DFT results

compound & symmetry & case & method & calculated band gap E$_g$ [eV] \\
\hline
tetragonal ZnGa$_2$S$_4$ & I$\bar{4}$2m, no. 121 & - & PBEsol & 1.71 \\
CdHg2Zn2S5 & Imm2 & +1.5% biaxial strain in the (010) plane, other dimensions held & PBE+D3(BJ) & 0.55 \\
trigonal Ge$_2$Sc$_2$Te$_5$ & P$\bar{3}$m1, no. 164 & biaxial ε$_∥$ = +1%, (0001) plane & rev-vdW-DF2 & 0.70 \\
W4S3Se5 & P3m1 & +2% biaxial strain in the (0001) plane & PBE+D3(BJ) & 0.42 \\
ZrAsBr & - & 2D slab & PBEsol & 1.63 \\
trigonal InBSb$_2$ & P3m1, no. 156 & - & HSE03 & 0.00 \\
cubic Li$_2$S & Fm$\bar{3}$m, no. 225 & P = 4 GPa & HSE06 & 4.28 \\
rhombohedral ordered KCl$_{0.5}$Br$_{0.5}$ & R$\bar{3}$m, no. 166 & biaxial ε$_∥$ = +1%, (0001) plane & PBEsol & 4.50 \\